First-principles data

Cs3Y2Br9 (P-3m1, no. 164) / r²SCAN+rVV10 / total magnetic moment per atom 0.00 μB per atom
BiSnBr2 (P2_1/m, no. 11) / r²SCAN+rVV10 / total magnetic moment per atom 0.00 μB per atom
β-lead(II) phosphate / DFT-PBE / total magnetic moment per atom 0.00 μB per atom
AlPNCl5 (P-1, no. 2) / r²SCAN+D4 / total magnetic moment per atom 0.00 μB per atom
LiPbCl3 (Ia-3) / r²SCAN+rVV10 / total magnetic moment per atom 0.00 μB per atom
CsNa2FeAs2 (C2/m, no. 12) / DFT (r2SCAN) / total magnetic moment per atom 0.00 μB per atom
Sr2Y2As3Cl (R-3m, no. 166) / r²SCAN+rVV10 / total magnetic moment per atom 0.00 μB per atom
LiVMoCl6 (P312) / r²SCAN+U+rVV10 / total magnetic moment per atom 0.67 μB per atom